DFT results

With GGA-PBEsol, we obtain for amorphous Rh65Ti35 (melt-quenched) (remark: one sample is partly crystalline; a learned potential made the glass) a DOS at E_F of 0.68 states/(eV atom).
Calculations on randomly distributed In_Ru substitutional defects in cubic ruthenium monoaluminide (Pm-3m) (Ru-site fraction 24%, overall site fraction 11.8/100) with GGA-PBEsol yield a DOS at E_F of 0.32 states/(eV atom).
Calculations on a freestanding (111) thin film (t = 0.39 nm) of cubic hafnium mononitride (Fm-3m) (3-layer slab, Hf-terminated on both sides) with PBEsol on rescaled r2SCAN geometries yield a DOS at E_F of 1.02 states/(eV atom).
Calculations on a freestanding (001) thin film (t = 0.59 nm) of tetragonal tantalum monoarsenide (I41md) (asymmetric slab of 4 atomic layers, ordered N adlayer (8.4 atoms/nm²) on the Ta-terminated top surface) with r²SCAN yield a DOS at E_F per conductor atom of 0.991 states/(eV atom).
With GGA-PBEsol, we obtain for randomly placed Sn atoms on Ta sites in Ta (Im-3m) (12.0 per 100 lattice sites) a DOS at E_F of 0.96 states/(eV atom).
Calculations on randomly distributed Ar_Mo substitutional defects in cubic molybdenum (Im-3m) (concentration of 6.0 per 100 host sites) with r2SCAN on PBEsol geometries yield a DOS at E_F of 0.60 states/(eV atom).
Calculations on an unsupported nanowire of diameter 2.04 nm with its axis along [100], made of cubic iridium (Fm-3m) (88 atoms/cell) with PBEsol on rescaled r2SCAN geometries yield a DOS at E_F of 1.12 states/(eV atom).
With PBEsol on rescaled r2SCAN geometries, we obtain for a free-standing 0.83 nm diameter [100] nanowire of OsAl (Pm-3m) (12 atoms per repeat, as Al6Os6) (remark: functionals differ widely on its moments; its moments gain little, and may vanish with more k-points) a DOS at E_F of 0.923 states/(eV atom).
Calculations on a freestanding (0001) thin film (t = 3.02 nm) of hexagonal molybdenum monophosphide (P-6m2) (thickness 19 atomic layers, two Mo-terminated surfaces, plus an ordered top-side N adlayer, areal density 5.5 at./nm²) with PBEsol + non-self-consistent spin-orbit coupling on rescaled r2SCAN geometries yield a DOS at E_F per conductor atom of 0.491 states/(eV atom).
Calculations on randomly distributed Nb_Ti substitutional defects in orthorhombic titanium disilicide (Fddd) (Ti-site fraction 36%, overall site fraction 11.9/100) with LDA on PBEsol geometries yield a DOS at E_F of 0.19 states/(eV atom).
Calculations on amorphous W36Si24C40 (melt-quenched) with r2SCAN on PBEsol geometries (remark: some light atoms bonded to each other; a learned potential made the glass) yield a DOS at E_F of 0.31 states/(eV atom).
Calculations on an unsupported nanowire of diameter 0.59 nm with its axis along [2-1-10], made of hexagonal tantalum disilicide (P6222) (9 atoms per unit cell, composition Ta3Si6) with r²SCAN (remark: partly reconstructed from the ideal cut) yield a DOS at E_F of 0.156 states/(eV atom).